First-principles data

amorphous SiO₂ with a surface OH concentration of 4.1 × 10¹⁴ cm⁻², etch step (*O)SiF3 + CF4(g) → *OCF3 + SiF4(g) (CF4 breaking the last Si-O back bond; once the site has reacted with 2 HF), at the silicon atom originally bound to fluorine at 1.56, 1.57 and 1.57 Å and to oxygen at 1.60 Å, with the 1.60 Å bond being cleaved, 1.45 nm² slab model | HSE06-D3(BJ)//r²SCAN+rVV10 (remark: not checked against measurements; a better way to the gas may need less; one patch of a glass that a learned potential made; one site of one small amorphous model; the surface is metastable, as it has a lower form) | desorption energy E_des of the volatile product: 0.24 eV